[r2SCAN+SOC] tetragonal Sr5Si2As (No. 140), neutral silicon-site vacancy (VSi), 32-atom supercell, elemental reference states (remark: doubtful: it includes the strain energy of another functional's geometry): formation energy = 2.3 eV
[r²SCAN] trigonal ScIn4GaN6 (No. 143), neutral gallium on the indium site (GaIn) (site 1 of 2), 36-atom supercell, elemental reference states: formation energy = -0.9 eV